Simulation summary

Q: What does DFT (r2SCAN) give for a Zn atom (bonded to 4 O; 3.62 Å from the defect) at interstitial H (charge -1; as a hydroxyl; nearest metals Ga at 2.3 Å, In at 2.8 Å, In at 2.9 Å, In at 3.2 Å and In at 3.3 Å) in InGaZnO4 in the amorphous state (remark: such values missed their lab check; a learned potential made the glass; it may ionize in a larger cell; metals trap two of the electrons, and in HSE06 such forms are almost never as stable as charge +1)?
A: The C_Q(⁶⁷Zn) is 27.5 MHz and the EFG asymmetry parameter η is 0.55.